DFT results

PdSeBr (C2/m) by rev-vdW-DF2 => calculated energy band gap 0.51 eV
C7H7ClO4 (P-1), +3% equibiaxial strain in (010) by rVV10 (remark: doubtful) => conduction-band effective mass 6.16 mₑ